Computed values

## K$_{3}$NaAg$_{2}$SbBi [No. 1]
LDA results
remark: doubtful: it includes the strain energy of another functional's geometry
energy difference ΔE with respect to the Pm arrangement having 48% dissimilar-atom pairs: 1.871 meV/atom